{"formula": "non-crystalline In–Ga–Zn oxide with [In]:[Ga]:[Zn] = 2:1:3", "case": "O atom (bonded to 1 In, 1 Ga and 2 Zn at 1.89 to 2.17 Å), defect-free, quenched sample 6", "xc": "r2SCAN with semicore states", "remark": "such values missed their lab check; a learned potential made the glass", "quadrupole coupling C_Q of ¹⁷O [MHz]": 1.71}
{"formula": "a-In-Zn-O (cation ratio In:Zn = 5:1)", "case": "O atom (bonded to 4 In at 2.12 to 2.26 Å), defect-free, quenched sample 4", "xc": "r2SCAN with semicore states", "remark": "such values missed their lab check; a learned potential made the glass", "quadrupole coupling C_Q of ¹⁷O [MHz]": 2.09}
{"formula": "a-Ga-Zn-O (cation ratio Ga:Zn = 1:1)", "case": "O atom (bonded to 2 Ga and 1 Zn; to 2 Ga and 2 Zn without the defect; 3.32 Å from the defect) at interstitial H (charge -1; as H on metal; nearest metals Zn at 1.7 Å, Zn at 1.7 Å, Ga at 3.1 Å, Ga at 3.2 Å and Ga at 3.4 Å)", "xc": "LAK on r2SCAN geometries", "remark": "such values missed their lab check; a learned potential made the glass; usually not the lowest form at this charge", "quadrupole coupling C_Q of ¹⁷O [MHz]": 3.35}
{"formula": "a-Ga-Zn-O (cation ratio Ga:Zn = 1:2)", "case": "O atom (bonded to 1 Ga and 3 Zn; 2.36 Å from the defect) at an O vacancy holding one H (charge -1; as H on metal; the missing O was bonded to 1 Ga and 2 Zn; nearest metals Zn at 1.5 Å, Ga at 1.6 Å, Zn at 1.9 Å, Ga at 3.2 Å and Zn at 3.2 Å)", "xc": "HSE06 on r2SCAN geometries", "remark": "such values missed their lab check; a learned potential made the glass; metals trap two of the electrons, and in HSE06 such forms are almost never as stable as charge +1", "quadrupole coupling C_Q of ¹⁷O [MHz]": -3.74}
{"formula": "non-crystalline In–Ga–Zn oxide with [In]:[Ga]:[Zn] = 3:1:1", "case": "O atom (bonded to 3 In; 2.85 Å from the defect) at an O vacancy holding two H (charge 0; as two H on metals; the missing O was bonded to 1 In and 2 Ga; nearest metals Ga at 2.0 Å, Ga at 2.2 Å, In at 2.7 Å, In at 3.4 Å and In at 3.6 Å)", "xc": "LAK on r2SCAN geometries", "remark": "such values missed their lab check; a learned potential made the glass", "quadrupole coupling C_Q of ¹⁷O [MHz]": 4.26}
{"formula": "a-In-Zn-O (cation ratio In:Zn = 1:2)", "case": "O atom (bonded to 3 In and 1 Zn; 3.99 Å from the defect) at interstitial H (charge -1; as H on metal; nearest metals Zn at 1.8 Å, In at 2.0 Å, In at 2.1 Å, Zn at 2.9 Å and Zn at 2.9 Å)", "xc": "LAK on r2SCAN geometries", "remark": "such values missed their lab check; a learned potential made the glass; usually not the lowest form at this charge; includes a lasting rearrangement of the glass; the sign means little, as η is near 1", "quadrupole coupling C_Q of ¹⁷O [MHz]": -2.50}
{"formula": "non-crystalline In–Ga–Zn oxide with [In]:[Ga]:[Zn] = 3:2:1", "case": "O atom (bonded to 2 In and 2 Ga at 1.90 to 2.54 Å), defect-free, quenched sample 7", "xc": "LAK on r2SCAN geometries", "remark": "such values missed their lab check; a learned potential made the glass", "quadrupole coupling C_Q of ¹⁷O [MHz]": -2.75}
{"formula": "a-Ga-Zn-O (cation ratio Ga:Zn = 1:5)", "case": "O atom (bonded to 1 Ga and 2 Zn; 3.78 Å from the defect) at interstitial H (charge -1; as H on metal; nearest metals Zn at 1.6 Å, Zn at 1.7 Å, Zn at 2.7 Å, Zn at 2.9 Å and Zn at 3.0 Å)", "xc": "LAK on r2SCAN geometries", "remark": "such values missed their lab check; a learned potential made the glass; usually not the lowest form at this charge; includes a lasting rearrangement of the glass", "quadrupole coupling C_Q of ¹⁷O [MHz]": 5.02}